amorphous Si3N4 with 4.3 NH2 and 4.3 NH per nm², reaction NH2* + aniline → NHPh* + NH3 (surface group's replacement), 1.16 nm² cell
functional: HSE06-D3(BJ)//r²SCAN+rVV10
remark: its edge-sharing tetrahedra may be unusually reactive; one patch of a glass that a learned potential made
theoretical thin-slab band gap including surface states after the reaction and removal of any gaseous product: 4.38 eV
vacuum-referenced highest occupied level of the reacted slab once any volatile product has desorbed: -5.44 eV
slab ε_LUMO referenced to the vacuum level (after the step, any evolved gas removed): -1.06 eV

amorphous SiO2 surface with a coverage of 4.1 OH/nm², etch step (*O)2Si(OH)2 + H2O(g) → (*O)Si(OH)3 + *OH (H2O breaking the Si-O back bond, with a neighbouring group of the surface as the proton's relay; once the site has reacted with 1 H2O), at the Si that starts bonded to O at 1.62, O at 1.63, O at 1.63 and O at 1.64 Å, whose 1.64 Å bond breaks, 1.45 nm² cell
functional: HSE06-D3(BJ)//r²SCAN+rVV10
remark: one patch of a glass that a learned potential made; one site of one small amorphous model; the surface is metastable, as it has a lower form
theoretical pre-reaction bandgap of the thin slab with surface states: 7.13 eV
E_HOMO − E_vac of the slab before reaction: -8.86 eV
lowest unoccupied orbital energy of the initial slab on the absolute vacuum scale: -1.73 eV
theoretical E_gap (thin slab, incl. surface states, products adsorbed): 7.21 eV

dimerized Si(100)-(2×1) with one terminal Si-H bond per dimer atom, etch step (*Si)2(*SiH)CH + F2(g) → (*Si)2CHF + *SiHF (F2 breaking the C-Si dimer bond; C in place of the reacting Si atom), 1.18 nm² cell
functional: HSE06-D3(BJ)//r²SCAN+rVV10
remark: its k-points omit Γ, so the gap may be too wide
theoretical pre-reaction bandgap of the thin slab with surface states: 2.08 eV
E_HOMO − E_vac of the slab before reaction: -5.45 eV
lowest unoccupied orbital energy of the initial slab on the absolute vacuum scale: -3.37 eV